{"formula": "Rh + Te system (two neutral atoms in free space)", "case": "head-on approach along the lowest potential curve found, at the stated c.m. energy", "xc": "scalar-relativistic Hartree-Fock", "remark": "not checked against measurements", "turning-point distance for a collision energy of 1000 eV [angstrom]": 0.717, "turning-point distance for a collision energy of 3000 eV [angstrom]": 0.517}
{"formula": "bare (0001) surface of α-Al₂O₃", "case": "surface Al atom (bonded to 3 O, and to Cl of the adsorbate; 0.4 Å above the adsorbate-free surface's top heavy atom; one of 3 alike) beside intact adsorbed ZrCl4, at a coverage of 0.73/nm²", "xc": "r2SCAN ΔSCF on r2SCAN+rVV10 geometries", "remark": "its lab check passed, but had no case like this", "XPS chemical shift of Al 2p3/2 from the substrate component [eV]": 0.40, "Al 2p3/2 BE shift from the substrate line (initial-state part only) [eV]": 0.20, "screening component of the substrate-referenced aluminum 2p3/2 binding-energy shift [eV]": 0.20}
{"formula": "wz-GaN:Mg,Zr with 8.33% Mg and 8.33% Zr as percentages of all cation sites", "case": "unstressed, disorder represented by a single Ga₄₀Mg₄Zr₄N₄₈ quasirandom cell", "xc": "r2SCAN+rVV10", "remark": "not checked against measurements", "unit-cell dimension a [angstrom]": 3.232, "lattice parameter c [angstrom]": 5.192}
{"formula": "gas-phase dissociative electron attachment e⁻ + IrMeF → IrF + CH3⁻", "xc": "B2GP-PLYP-D3(BJ)//ωB97X-D3(BJ)", "remark": "not checked against measurements; includes a large, rough spin-orbit shift; a ground state's spin is unsure", "0 K thermochemical threshold energy [eV]": 2.91}